* Al9CaMn3 (C2/m), double counting: fixed, kelvin: 600: r²SCAN+DMFT at 600 K with a fixed double counting magnetic ions' share of the states at the poorer edge of the gap by DMFT, taken as 0 if there is no gap or a wide band sets it 0.00 %
* Ga3Nd3Pt8(112) surface (C2/m): r2SCAN surface energy 1.16 J/m²